DFT results

* amorphous oxide with a metal composition of In:Ga:Zn = 3:1:2, Ga atom (neighbours O at 1.82, 1.89, 2.00 and 2.20 Å; H at 1.64 Å; nearest metal In at 3.00 Å; 1.64 Å from the defect) at an O vacancy with one H 2.0 Å away (charge -1; as H on metal; the missing O was bonded to 3 In; the metals nearest to the vacant site are In at 1.7 Å, In at 1.7 Å, In at 2.2 Å, Ga at 3.6 Å and Ga at 3.6 Å): r2SCAN (remark: not checked against measurements; a learned potential made the glass; metals trap two of the electrons, and in HSE06 such forms are almost never as stable as charge +1; without the cell's charged background, about 0.2 eV higher per unit of positive charge; with the core hole its sign may differ) initial-state Ga 1s binding energy relative to the average for gallium in the defect-free film -0.04 eV, ΔEB(Ga 1s, initial state) with respect to the same site in the defect-free cell 0.02 eV
* a-In-Ga-O (cation ratio In:Ga = 1:5), Ga atom (bonded to 4 O; to 5 O without the defect; 2.59 Å from the defect) at an O vacancy with one H 4.1 Å away (charge +1; as H on metal; the missing O was bonded to 3 Ga; the metals nearest to the vacant site are Ga at 2.2 Å, Ga at 2.6 Å, Ga at 2.9 Å, Ga at 3.1 Å and Ga at 3.1 Å): r2SCAN (remark: not checked against measurements; a learned potential made the glass; without the cell's charged background, about 0.2 eV higher per unit of positive charge; with the core hole its sign may differ) initial-state Ga 1s binding energy relative to the average for gallium in the defect-free film 0.07 eV, ΔEB(Ga 1s, initial state) with respect to the same site in the defect-free cell -0.03 eV
* amorphous oxide with a metal composition of In:Ga:Zn = 1:4:1, Ga atom (bonded to 5 O; 2.88 Å from the defect) at interstitial H (charge -1; as a hydroxyl; nearest metals Ga at 2.5 Å, Ga at 2.5 Å, Ga at 2.7 Å, Ga at 2.9 Å and Zn at 2.9 Å): r2SCAN (remark: not checked against measurements; a learned potential made the glass; metals trap two of the electrons, and in HSE06 such forms are almost never as stable as charge +1; includes a lasting rearrangement of the glass; without the cell's charged background, about 0.2 eV higher per unit of positive charge; with the core hole its sign may differ) initial-state Ga 1s binding energy relative to the average for gallium in the defect-free film -0.06 eV, ΔEB(Ga 1s, initial state) with respect to the same site in the defect-free cell -0.09 eV
* a-Ga-Zn-O (cation ratio Ga:Zn = 2:1), Ga atom (bonded to 5 O; to 4 O without the defect; 2.40 Å from the defect) at interstitial H (charge +1; as a hydroxyl; nearest metals Ga at 2.3 Å, Ga at 2.4 Å, Ga at 2.6 Å, Ga at 3.3 Å and Ga at 3.3 Å): r2SCAN (remark: not checked against measurements; a learned potential made the glass; without the cell's charged background, about 0.2 eV higher per unit of positive charge; with the core hole its sign may differ) initial-state Ga 1s binding energy relative to the average for gallium in the defect-free film -0.02 eV, ΔEB(Ga 1s, initial state) with respect to the same site in the defect-free cell 0.07 eV
* Ga₂O₃ in the amorphous state, Ga atom (bonded to 4 O; 3.13 Å from the defect) at an O vacancy with one H 2.1 Å away (charge -1; as H on metal; the missing O was bonded to 3 Ga; the metals nearest to the vacant site are Ga at 1.4 Å, Ga at 1.6 Å, Ga at 2.2 Å, Ga at 3.2 Å and Ga at 3.6 Å): r2SCAN (remark: not checked against measurements; a learned potential made the glass; metals trap two of the electrons; without the cell's charged background, about 0.2 eV higher per unit of positive charge; with the core hole its sign may differ) initial-state Ga 1s binding energy relative to the average for gallium in the defect-free film 0.26 eV, ΔEB(Ga 1s, initial state) with respect to the same site in the defect-free cell 0.01 eV
* a-Ga-Zn-O (cation ratio Ga:Zn = 5:1), Ga atom (with a share of the trapped electrons; neighbours O at 1.84, 1.91 and 1.94 Å; nearest metal Ga at 2.40 Å; 3.2 Å from the defect) at interstitial H (charge -1; as a hydroxyl; nearest metals Ga at 2.5 Å, Ga at 2.8 Å, Ga at 2.8 Å, Ga at 2.8 Å and Zn at 3.2 Å): r2SCAN (remark: not checked against measurements; a learned potential made the glass; metals trap two of the electrons; without the cell's charged background, about 0.2 eV higher per unit of positive charge; with the core hole its sign may differ) initial-state Ga 1s binding energy relative to the average for gallium in the defect-free film -0.06 eV, ΔEB(Ga 1s, initial state) with respect to the same site in the defect-free cell 0.22 eV
* amorphous Ga-Zn oxide (Ga:Zn = 1:1), Ga atom (bonded to 4 O; 3.61 Å from the defect) at an O vacancy holding one H (charge +1; as H on metal; the missing O was bonded to 2 Ga and 1 Zn; nearest metals Zn at 1.9 Å, Ga at 2.0 Å, Ga at 3.1 Å, Zn at 3.3 Å and Zn at 3.5 Å): r2SCAN (remark: not checked against measurements; a learned potential made the glass; without the cell's charged background, about 0.2 eV higher per unit of positive charge; with the core hole its sign may differ) initial-state Ga 1s binding energy relative to the average for gallium in the defect-free film 0.25 eV, ΔEB(Ga 1s, initial state) with respect to the same site in the defect-free cell 0.04 eV
* a-Ga-Zn-O (cation ratio Ga:Zn = 1:2), Ga atom (bonded to 4 O; 2.45 Å from the defect) at interstitial H (charge -1; as a hydroxyl; nearest metals Ga at 2.5 Å, Zn at 2.6 Å, Ga at 2.7 Å, Zn at 2.7 Å and Zn at 2.7 Å): r2SCAN (remark: not checked against measurements; a learned potential made the glass; metals trap two of the electrons, and in HSE06 such forms are almost never as stable as charge +1; without the cell's charged background, about 0.2 eV higher per unit of positive charge; with the core hole its sign may differ) initial-state Ga 1s binding energy relative to the average for gallium in the defect-free film 0.20 eV, ΔEB(Ga 1s, initial state) with respect to the same site in the defect-free cell 0.25 eV
* amorphous oxide with a metal composition of In:Ga:Zn = 2:3:1, Ga atom (with a share of the trapped electrons; neighbours O at 1.85, 1.94 and 2.00 Å; nearest metal Ga at 2.47 Å; 0.93 Å from the defect) at an O vacancy (charge 0; the missing O was bonded to 2 Ga and 1 Zn; nearest metals Ga at 0.9 Å, Ga at 2.0 Å, Zn at 2.2 Å, Zn at 2.9 Å and Ga at 3.2 Å): r2SCAN (remark: not checked against measurements; a learned potential made the glass; includes a lasting rearrangement of the glass; with the core hole its sign may differ) initial-state Ga 1s binding energy relative to the average for gallium in the defect-free film 0.31 eV, ΔEB(Ga 1s, initial state) with respect to the same site in the defect-free cell 0.27 eV
* amorphous In-Ga oxide (In:Ga = 2:1), Ga atom (neighbours O at 1.87, 1.89, 1.90 and 1.93 Å; H at 1.86 Å; nearest metal In at 3.12 Å; 1.86 Å from the defect) at an O vacancy holding one H (charge -1; as H on metal; the missing O was bonded to 2 In and 1 Ga; nearest metals Ga at 1.9 Å, In at 2.1 Å, In at 2.3 Å, In at 3.2 Å and Ga at 3.3 Å): r2SCAN (remark: not checked against measurements; a learned potential made the glass; metals trap two of the electrons, and in HSE06 such forms are almost never as stable as charge +1; without the cell's charged background, about 0.2 eV higher per unit of positive charge; with the core hole its sign may differ) initial-state Ga 1s binding energy relative to the average for gallium in the defect-free film 0.12 eV, ΔEB(Ga 1s, initial state) with respect to the same site in the defect-free cell 0.01 eV
* a-In-Ga-O (cation ratio In:Ga = 1:2), Ga atom (with a share of the trapped electrons; neighbours O at 1.91, 1.98, 2.08 and 2.10 Å; nearest metal In at 2.75 Å; 1.63 Å from the defect) at an O vacancy holding one H (charge -1; as H on metal; the missing O was bonded to 1 In and 2 Ga; nearest metals Ga at 1.6 Å, In at 1.7 Å, Ga at 2.1 Å, Ga at 3.2 Å and Ga at 3.8 Å): r2SCAN (remark: not checked against measurements; a learned potential made the glass; metals trap two of the electrons, and in HSE06 such forms are almost never as stable as charge +1; without the cell's charged background, about 0.2 eV higher per unit of positive charge; with the core hole its sign may differ) initial-state Ga 1s binding energy relative to the average for gallium in the defect-free film 0.29 eV, ΔEB(Ga 1s, initial state) with respect to the same site in the defect-free cell 0.07 eV
* amorphous oxide with a metal composition of In:Ga:Zn = 1:1:2, Ga atom (neighbours O at 1.79, 1.85, 1.86 and 1.90 Å; nearest metal In at 2.99 Å; 2.53 Å from the defect) at interstitial H (charge +1; as a hydroxyl; nearest metals Ga at 2.5 Å, In at 2.7 Å, Zn at 2.7 Å, Zn at 2.7 Å and Zn at 2.9 Å): r2SCAN (remark: not checked against measurements; a learned potential made the glass; without the cell's charged background, about 0.2 eV higher per unit of positive charge; with the core hole its sign may differ) initial-state Ga 1s binding energy relative to the average for gallium in the defect-free film 0.41 eV, ΔEB(Ga 1s, initial state) with respect to the same site in the defect-free cell 0.41 eV